Simulation summary

When CsSrAg2Te4 (I4mm) is calculated with r²SCAN+rVV10, the Ag–Te nearest-neighbor distance is 2.81 angstrom, the d$_{NN}$(Te–Te) is 3.18 angstrom, the Sr–Te nearest-neighbor distance is 3.37 angstrom and the Cs–Te nearest-neighbor distance is 3.74 angstrom.
We ran r2SCAN on HfSe (Pnma) and found that its Hf–Se nearest-neighbor distance is 2.73 angstrom.
When Ca$_{2}$PdCu$_{4}$Ga$_{3}$ (P$\bar{4}$m2) is calculated with r2SCAN, the Cu–Ga nearest-neighbor distance is 2.41 angstrom, the Pd–Cu nearest-neighbor distance is 2.53 angstrom and the Ca–Cu nearest-neighbor distance is 3.08 angstrom.
When rubidium hexahydroxostannate(IV) (R$\bar{3}$) is calculated with r2SCAN, the O–H nearest-neighbor distance is 0.97 angstrom, the Sn–O nearest-neighbor distance is 2.08 angstrom and the Rb–O nearest-neighbor distance is 2.87 angstrom.
When PbBi2NpO8 (Cmmm) is calculated with r2SCAN, the Np–O nearest-neighbor distance is 2.00 angstrom, the Bi–O nearest-neighbor distance is 2.21 angstrom and the Pb–O nearest-neighbor distance is 2.34 angstrom.
When Ni$_{3}$Pt (P6$_{3}$/mmc) is calculated with r2SCAN, the d$_{NN}$(Ni–Ni) is 2.52 angstrom and the Ni–Pt nearest-neighbor distance is 2.57 angstrom.
We ran r2SCAN on VW (Imma) and found that its V–W nearest-neighbor distance is 2.64 angstrom.
When ZrRhZn$_{2}$ (Pmmn) is calculated with r2SCAN, the Rh–Zn nearest-neighbor distance is 2.63 angstrom and the Zr–Rh nearest-neighbor distance is 2.72 angstrom.
When Ca2CmSbO6 (Pc) is calculated with r2SCAN, the Sb–O nearest-neighbor distance is 1.98 angstrom, the Ca–O nearest-neighbor distance is 2.25 angstrom and the d$_{NN}$(Cm–O) is 2.32 angstrom.
We ran r²SCAN+rVV10 on Cs$_{3}$PmAc$_{2}$Te$_{6}$ (C2/m) and found that its Pm–Te nearest-neighbor distance is 3.20 angstrom, its Ac–Te nearest-neighbor distance is 3.33 angstrom and its Cs–Te nearest-neighbor distance is 3.79 angstrom.
When SrMn2P4 (I4/mmm) is calculated with r2SCAN, the Mn–P nearest-neighbor distance is 2.24 angstrom and the Sr–P nearest-neighbor distance is 3.17 angstrom.
When In7IrVO8 (F-43m) is calculated with r2SCAN, the V–O nearest-neighbor distance is 1.80 angstrom, the In–O nearest-neighbor distance is 2.11 angstrom and the In–Ir nearest-neighbor distance is 2.56 angstrom.
When NiPtAu2Sn6 (P21/c) is calculated with r2SCAN, the Ni–Sn nearest-neighbor distance is 2.55 angstrom, the Pt–Sn nearest-neighbor distance is 2.69 angstrom and the Au–Sn nearest-neighbor distance is 2.72 angstrom.
When Ta$_{2}$NiPd$_{6}$ (P4$_{2}$/mnm) is calculated with r2SCAN, the Ni–Pd nearest-neighbor distance is 2.68 angstrom and the Ta–Pd nearest-neighbor distance is 2.69 angstrom.
When NaAgCO$_{3}$ (C2/c) is calculated with r2SCAN, the C–O nearest-neighbor distance is 1.27 angstrom, the Ag–O nearest-neighbor distance is 2.08 angstrom and the Na–O nearest-neighbor distance is 2.27 angstrom.
When Rb$_{3}$AuF$_{7}$ (P4/mbm) is calculated with r2SCAN, the Au–F nearest-neighbor distance is 1.91 angstrom and the Rb–F nearest-neighbor distance is 2.74 angstrom.
We ran r2SCAN on Sr2Au6ZnSn (C2/m) and found that its Au–Zn nearest-neighbor distance is 2.58 angstrom, its Au–Sn nearest-neighbor distance is 2.76 angstrom and its Sr–Au nearest-neighbor distance is 3.27 angstrom.
When SrPbS$_{2}$ (P4/mmm) is calculated with r²SCAN+rVV10, the Pb–S nearest-neighbor distance is 2.99 angstrom and the Sr–S nearest-neighbor distance is 2.99 angstrom.
We ran r2SCAN on Ti$_{2}$Mn$_{4}$Zn$_{3}$C$_{3}$ (C2/c) and found that its Mn–C nearest-neighbor distance is 1.99 angstrom, its Ti–C nearest-neighbor distance is 2.09 angstrom and its d$_{NN}$(Zn–Zn) is 2.58 angstrom.
We ran r2SCAN on Ca2Ir2Zn3Sn (Cm) and found that its Ir–Zn nearest-neighbor distance is 2.52 angstrom, its Ir–Sn nearest-neighbor distance is 2.66 angstrom and its Ca–Ir nearest-neighbor distance is 2.92 angstrom.
We ran r2SCAN on ZnAuF$_{6}$ (P2$_{1}$/c) and found that its Zn–F nearest-neighbor distance is 1.90 angstrom and its Au–F nearest-neighbor distance is 1.95 angstrom.
When C$_{20}$H$_{15}$FN$_{2}$O$_{2}$ (P$\bar{1}$) is calculated with r²SCAN+rVV10, the C–H nearest-neighbor distance is 1.08 angstrom, the C–N nearest-neighbor distance is 1.29 angstrom, the C–F nearest-neighbor distance is 1.35 angstrom, the C–O nearest-neighbor distance is 1.35 angstrom and the d$_{NN}$(C–C) is 1.37 angstrom.
We ran r2SCAN on FePd$_{3}$Au (C2/c) and found that its Fe–Pd nearest-neighbor distance is 2.72 angstrom, its d$_{NN}$(Pd–Pd) is 2.74 angstrom and its Pd–Au nearest-neighbor distance is 2.75 angstrom.
When HfNiGa (P-62m) is calculated with r2SCAN, the Ni–Ga nearest-neighbor distance is 2.45 angstrom and the Hf–Ni nearest-neighbor distance is 2.68 angstrom.